Calculated properties

We ran HSE06 hybrid DFT on a random alloy of CdSi₀.₇₅Ge₀.₂₅P₂ [I4̄2d] and found that its calculated bowing parameter b of the energy gap is 0.10 eV.
We ran HSE06 hybrid DFT on a random alloy of CuB₀.₂₅Al₀.₇₅Se₂ [I4̄2d] and found that its calculated bowing parameter b of the energy gap is 0.84 eV.